* Ti<sub>6</sub>V<sub>6</sub>MnCu<sub>2</sub> (Fmmm): hybrid DFT (HSE06) (remark: doubtful: it includes the strain energy of another functional's geometry) heat of formation 0.07 eV atom⁻¹
* Ba2Pd3AuSn4 (P-4m2), neutral Sn vacancy (site 2 of 3), 30-atom cell, from the pure elements: DFT-PBEsol defect formation energy 2.07 eV